Computed values

compound, space group, case, theory, remark, result
BaTi2F10, C2/c, "tantalum atom occupying a titanium lattice site, at the defect's most favorable μ limit", r2SCAN with HSE06 band edges, "further charges may be stable; Its formation energy is below zero at every Fermi level, so either the crystal takes up this defect in bulk, or a competing phase that would limit it isn't listed", formation energy with Fermi level at valence band top (charge 0) -0.53 eV
AgGeSbO5, C2/c, antisite antimony on the germanium sublattice, r2SCAN with HSE06 band edges, further charges may be stable, transition level below conduction band (+1/-1) 0.08 eV
CoNi5Rh2, Pbam, -, r2SCAN + SOC, -, magnetic anisotropy constant 0.079 MJ/m³; magnetic anisotropy energy 0.0076 meV per magnetic atom; magnetic anisotropy field 0.19 T; magnetic hardness parameter 0.31; bound on the energy product 128 kJ/m³
Ti3SnH, Pm-3m, -, r2SCAN, -, lowest plasmon 16.61 eV
C9H8O2S, P2_1, -, r2SCAN+rVV10, -, mean Bader charge (C) -0.07 e; mean Bader charge (H) 0.10 e
Cu2SnS2, Pm, -, r2SCAN, -, "rms displacement at 298 K (Cu, a) 0.203 Å; rms displacement at 298 K (Cu, b) 0.153 Å; rms displacement at 298 K (Cu, c) 0.218 Å; rms displacement at 298 K (Sn, a) 0.120 Å; rms displacement at 298 K (Sn, b) 0.138 Å; rms displacement at 298 K (Sn, c) 0.138 Å"
Rh2O3(II), -, "oxygen vacancy, crystallographic site 4c, frac. coords. [0, 0.55, 0.25]", DD-RSH-CAM, -, transition level above valence band (-1/-2) 1.91 eV; transition level below conduction band (-1/-2) 0.64 eV
In0.375Al0.625N/gallium nitride interface (substrate: ZnO(0001)), -, -, HSE06 + SOC, the electron barrier from the first layer into the second missed its lab check, electron barrier from the first layer into the second 0.343 eV
RbCoVSe3, P21/m, -, r2SCAN shifted to the HSE06 gap, -, direct absorption at 589 nm 36 per μm
Ba3Si6O9N4, P3, -, r2SCAN, signs depend on the cell's orientation, second-harmonic coefficient (d22) -0.36 pm/V; second-harmonic coefficient (d11) 0.27 pm/V; second-harmonic coefficient (d31) -0.11 pm/V; second-harmonic coefficient (d33) -0.06 pm/V
Pm-3m BaZrO3(100) on Fm-3m PbSe(100), -, -, r2SCAN+rVV10 with HSE06 band edges, this method missed its lab check, conduction offset (film less substrate) 1.94 eV
lead(111)/calcium tungstate (001), -, -, r2SCAN+rVV10, -, spacing 2.89 Å
Ge5Si11, P1, -, r2SCAN + SOC, "The undoped crystal's own electrons and holes change the coefficient by 10 μV/K or more up to 10¹⁹ per cm³ at 900 K, and the second set's often at heavier doping and lower temperature too. Those values hang on the gap, and on giving electrons and holes the same relaxation time. r2SCAN usually makes a gap too narrow. HSE06 gives these bands a gap of 1.03 eV", undoped Seebeck coefficient with scattering by density of states (600 K) 150 μV/K; undoped Seebeck coefficient with scattering by density of states (900 K) 111 μV/K
ZrTiNb, I212121, -, r2SCAN, -, "electrons per atom (filled shells, Zr 4d) 3.0; band centre from the Fermi level (filled shells, Zr 4d) -1.10 eV; electrons per atom (filled shells, Ti 3d) 2.8; band centre from the Fermi level (filled shells, Ti 3d) -1.07 eV; electrons per atom (filled shells, Nb 4d) 4.5; band centre from the Fermi level (filled shells, Nb 4d) -1.53 eV"
melt-quenched amorphous O₀.₅₇₁₄In₀.₁₄₂₉Ga₀.₁₄₂₉Zn₀.₁₄₂₉, -, Se(In) center, HSE06, this method failed its lab check; a learned potential made the glass, standard deviation over sites of the transition level above valence band (+3/+2) 0.37 eV; standard deviation over sites of the transition level above valence band (+3/+1) 0.24 eV
Mg2PdO4, Cmmm, holes in the valence band, HSE06 + SOC, -, highest power factor over relaxation time (300 K) 7.1 ×10¹⁰ W/(m K² s); highest power factor over relaxation time (600 K) 28 ×10¹⁰ W/(m K² s); highest power factor over relaxation time (900 K) 42 ×10¹⁰ W/(m K² s)
antiperovskite Co3PdN, -, -, r2SCAN, -, shear modulus 75.1 GPa; Young's modulus 201 GPa; universal anisotropy index 0.61
CuInZrS3, Cmcm, -, r2SCAN + SOC, "The undoped crystal's own electrons and holes change the coefficient by 10 μV/K or more up to 10¹⁸ per cm³ at 600 K and up to 10¹⁹ at 900 K, and the second set's often at heavier doping and lower temperature too. Those values hang on the gap, and on giving electrons and holes the same relaxation time. r2SCAN usually makes a gap too narrow. HSE06 gives these bands a gap of 1.14 eV", undoped carriers of each sign (300 K) 3.9e+13 per cm³
VMn2Co3, Cmmm, -, r2SCAN + SOC, -, magnetic anisotropy constant 0.069 MJ/m³; magnetic anisotropy energy 0.0051 meV per magnetic atom; magnetic anisotropy field 0.11 T; magnetic hardness parameter 0.18; bound on the energy product 128 kJ/m³
Zr5Fe4Au, P4/mmm, 197Au Mössbauer spectrum, r2SCAN, -, quadrupole splitting (Au) -1.84 mm/s; field gradient Vzz (Au) -17.4 ×10²¹ V/m²; field gradient's asymmetry (Au) 0.00
Y3HfFe8, R3m, -, r2SCAN + SOC, -, "orbital moments (spins along c, Hf) -0.063 μB; orbital moments (spins along a, Hf) -0.065 μB"
CsCr3S3, P6_3/m, -, r2SCAN shifted to the HSE06 gap, -, direct absorption at 589 nm 5.7 per μm
Fe5CoGa2, Pbam, -, r2SCAN + SOC, -, magnetic anisotropy constant 0.089 MJ/m³; magnetic anisotropy energy 0.0089 meV per magnetic atom; magnetic anisotropy field 0.13 T; magnetic hardness parameter 0.19; bound on the energy product 165 kJ/m³
TaFeRuGe, F-43m, -, r2SCAN + SOC, -, "orbital moments (spins along c, Ru) 0.013 μB; orbital moments (spins along a, Ru) 0.003 μB"